Computed values

Formula & Symmetry & Case & Theory & Result \\
\hline
ordered Ta$_{0.75}$Nb$_{0.25}$AsO & P1 & - & HSE06 & volume per atom 15.4 Å³/atom \\
YCuMnGe2 & I-4m2 & -1.5% uniaxial strain along [110] & HISS & calculated energy gap 0.00 eV \\
Ti$_3$C$_2$N & P$\bar{3}$m1 & in the unit cell of Zr$_3$C$_2$N & HSE12s & calculated energy gap 0.00 eV \\
BaCu2 & Cmmm & - & r²SCAN & theoretical density 5.961 g/cm^3; average nearest-neighbor distance 2.797 angstrom; average distance between Cu and its 3 nearest neighbours 2.512 angstrom \\